DFT results

When α-Ti3C2Al is calculated with GGA-PBE, the heat of formation is -0.81 eV atom⁻¹.

We ran DFT-LDA on Au1 Nb1 O7 Se2 (Cmcm) and found that its electron band mass is 0.64 m0.

When MgAl (Imma) is calculated with DFT-LDA, the density of states within about 0.4 eV of the Fermi energy is 0.422 states/eV per atom.

When C5 Ge3 (P-43m) is calculated with r²SCAN, the electron band mass is 0.32 m0.